Simulation summary

Tc2OsC in P-6m2 was studied in PBEsol with the coupling to phonons, with spin-orbit coupling, where its γ (with SOC) equals 6.19 mJ/(mol K²).